Computed values

Q: What does DFT-r2SCAN give for Co$_2$AlB$_2$ (Cmmm)?
A: The formation enthalpy is -0.3 eV per atom.

Task: estimate the r2SCAN+rVV10 result for Ag$_{16}$Cd$_7$Mn$_2$Sn$_7$Te$_{24}$S$_6$I$_2$ (Cm).
Answer: formation enthalpy -0.3 eV per atom

Q: What does r2SCAN+rVV10 give for Au (R-3c)?
A: The formation enthalpy is 0.1 eV per atom.

Task: estimate the r2SCAN+U result for NaLiCa$_2$Mn$_2$V$_4$(PO$_4$)$_6$ (P1).
Answer: formation enthalpy -2.6 eV per atom

Q: What does r2SCANh give for Ag$_{16}$Hg$_8$PdGe$_8$S$_{31}$ (P1)?
A: The formation enthalpy is -0.3 eV per atom.

Q: What does r2SCAN+rVV10 give for Bi$_2$Pd$_5$Te$_6$Br$_2$ (P$\bar{3}$m1)?
A: The formation enthalpy is -0.4 eV per atom.

Task: estimate the DFT-r2SCAN result for CdSiN$_2$ (I$\bar{4}$2d).
Answer: formation enthalpy -0.7 eV per atom

Task: estimate the r2SCAN+rVV10 result for BaLu$_2$Hf$_4$S$_{12}$ (C2/m).
Answer: formation enthalpy -2.0 eV per atom